Calculated properties

Compound, Symmetry, System, Method, Result
Cu2 Sb2 Sr1, P4/nmm, -, r²SCAN+rVV10, ΔH_f -0.51 eV/atom
Li1 Ni1 O4 Sb1, P4122, "(110) slab, slab: large", the study of adsorption in HSE06+D4 (starting from r²SCAN's structures), energy of adsorption of NH3 from the D4-corrected HSE06 hybrid functional -1.09 eV